Simulation summary

crystal; space group; case; method; remark; formation energy [eV/atom]
O6SeSn3; P-1; -; rev-vdW-DF2; -; -1.17
ordered SrCl0.4Br1.6; P4/n; -; DFT (PBE); doubtful: it includes the strain energy of another functional's geometry; -2.28
MoNbS2Se2; P3m1; -; PBE+D3(BJ); -; -0.91
aluminum monoselenide; -; 2D slab; DFT-LDA; -; -0.66
Hf5Nb; Pmm2; -; PET-OMAD-S (machine-learned potential); -; 0.07
MoS4Sn; P2/m; -; DFT-LDA; -; -0.57
Ge2MnNb; P2_1; -; r2SCAN meta-GGA; doubtful: it includes the strain energy of another functional's geometry; -0.19
KO2SV; P4mm; -; LAK; doubtful: it includes the strain energy of another functional's geometry; -2.00
C2GePb3; Imm2; -; optB88-vdW; -; 1.10
Ag3Mo; Fm-3m; -; DFT (PBE); not the ground state; 0.68
B2GaInN4; P2/m; -; MACE-MPA-0 (machine-learned potential); -; -0.37
Co5La3O14Zr; P1; -; PBE+U; -; -2.47
Si5TaW3; Cm; -; DFT-LDA; -; -0.32
chromium vanadate; Cmmm; -; DFT (PBE); doubtful: it includes the strain energy of another functional's geometry; -2.14
CGeMo2; P3m1; -; SevenNet-l3i5 (machine-learned potential); doubtful: it relaxed to a cell whose proportions differ from the given one's by over 8%; 0.37
CGe2K2S; P3m1; -; DFT (PBE); -; 0.19